DFT results

Q: What does RPBE//rev-vdW-DF2 give for H2O2 on CO/Ir(111) at a precoverage of 7.8 CO/nm² (A = 1.03 nm²) (remark: the same calculation in rev-vdW-DF2 missed its lab check on clean surfaces)?
A: The adsorption energy (negative if bound) is 0.51 eV.

Q: What does RPBE//rev-vdW-DF2 give for SiH(CH3)3 on CH3/Mo(110) at a precoverage of 7.1 CH3/nm² (A = 1.12 nm²) (remark: the same calculation in rev-vdW-DF2 missed its lab check on clean surfaces)?
A: The adsorption energy (negative if bound) is 0.32 eV.